DFT results

Calculations on Ca₆Mg₂CN (space group #123) (at 2 gigapascals) with r2SCAN yield a N(E) within ~0.2 eV of E_F of 0.837 states/eV per atom.
Calculations on LaSmRh₄Si₄ (space group #65) with HSE06 yield a N(E) within ~0.2 eV of E_F of 0.349 states/eV per atom and a spin polarisation in the vicinity of the Fermi level of 9.65 %.
Calculations on V₅CuC₂ (space group #71) (at the lattice parameters of V₅AuC₂) with r2SCAN yield a N(E) within ~0.2 eV of E_F of 0.635 states/eV per atom.
With OFR2, we obtain for LiScRhPt (space group F-43m) a N(E) within ~0.2 eV of E_F of 0.325 states/eV per atom and a mean Fermi velocity ⟨v_F⟩ of 7.891 10⁵ m/s.
Calculations on SnSb₃ (space group #25) with WC yield a N(E) within ~0.2 eV of E_F of 0.378 states/eV per atom.
With LDA, we obtain for HfNiAl (space group #189) a N(E) within ~0.2 eV of E_F of 0.420 states/eV per atom.
With HSE06, we obtain for Au₂SnSb (space group #187) a N(E) within ~0.2 eV of E_F of 0.348 states/eV per atom.
Calculations on Pb2CGe (space group R3m) (-0.75% uniaxial strain along [0001]) with WC yield a N(E) within ~0.2 eV of E_F of 0.232 states/eV per atom and a mean Fermi velocity ⟨v_F⟩ of 5.591 10⁵ m/s.
Calculations on L12 SnNi3 (space group Pm-3m) with WC yield a N(E) within ~0.2 eV of E_F of 0.691 states/eV per atom and a mean Fermi velocity ⟨v_F⟩ of 1.486 10⁵ m/s.
With optB86b-vdW, we obtain for Hf₃NbC₂Si₂ (space group #156) (+4.5% axial strain along [11̄00] at fixed cross-section) a N(E) within ~0.2 eV of E_F of 0.454 states/eV per atom.
Calculations on Zr₂Ir₂Zn (space group #127) with LDA yield a N(E) within ~0.2 eV of E_F of 0.808 states/eV per atom.
Calculations on Ca₂Pt₂GaSn₃ (space group #8) (at 0.5 gigapascals) with SG4 yield a N(E) within ~0.2 eV of E_F of 0.326 states/eV per atom.
Calculations on Ir2Ga2Sn (space group P-3m1) with r2SCAN yield a N(E) within ~0.2 eV of E_F of 0.456 states/eV per atom, a Hill shear modulus of 47.74 GPa, a Young's modulus (Voigt–Reuss–Hill average) of 130.9 GPa, a c11 of 234.1 GPa, a c12 of 118.8 GPa and a c13 of 137.8 GPa.
Calculations on TaGe (space group #194) with r2SCAN yield a N(E) within ~0.2 eV of E_F of 0.832 states/eV per atom.
Calculations on FeCoSn₄ (space group #97) with PBEsol yield a N(E) within ~0.2 eV of E_F of 0.743 states/eV per atom, a spin polarisation in the vicinity of the Fermi level of -35.48 % and a max. atomic spin moment m_s of 1.194 Bohr magnetons.
With r2SCAN, we obtain for W₈Pt (space group #139) a N(E) within ~0.2 eV of E_F of 0.737 states/eV per atom.
Calculations on Ti₅Pt₄Al (space group #123) with r2SCAN+rVV10 yield a N(E) within ~0.2 eV of E_F of 1.053 states/eV per atom.
Calculations on VMn₂Ge (space group #123) ((100) plane strained biaxially by -2.4%) with LDA yield a N(E) within ~0.2 eV of E_F of 0.892 states/eV per atom, a mean Fermi velocity ⟨v_F⟩ of 2.340 10⁵ m/s, a spin polarisation in the vicinity of the Fermi level of -38.28 % and a max. atomic spin moment m_s of 0.484 Bohr magnetons.
Calculations on Pd₅Cu₃ (space group #123) (shear strain of +1.5% between the [100] and [001] directions) with PBEsol yield a N(E) within ~0.2 eV of E_F of 1.122 states/eV per atom, an energy relative to the unstrained structure of 0.925 meV/atom and a shear stress of 1.478 GPa.
Calculations on PdPt₄ (space group #12) with LAK yield a N(E) within ~0.2 eV of E_F of 1.773 states/eV per atom.
Calculations on MnPd₃Co₃Pt (space group #99) with TM yield a N(E) within ~0.2 eV of E_F of 0.830 states/eV per atom, a spin polarisation in the vicinity of the Fermi level of -52.17 % and a max. atomic spin moment m_s of 3.587 Bohr magnetons.
With r2SCAN, we obtain for CuAl2-type Cr₂B ([001] axis strained uniaxially by +1%) a N(E) within ~0.2 eV of E_F of 0.748 states/eV per atom, an energy relative to the unstrained structure of 1.161 meV/atom and a uniaxial stress (tension positive) of 3.995 GPa.
Calculations on Y4Co4InGa (space group C2) (spins ferromagnetic) with HISS yield a N(E) within ~0.2 eV of E_F of 0.428 states/eV per atom, a spin polarisation in the vicinity of the Fermi level of -27.50 % and a max. atomic spin moment m_s of 1.944 Bohr magnetons.
Calculations on Pd₂NiGe₄ (space group #166) (at the lattice parameters of Pd₂NiSn₄) with HSE06 yield a N(E) within ~0.2 eV of E_F of 0.428 states/eV per atom.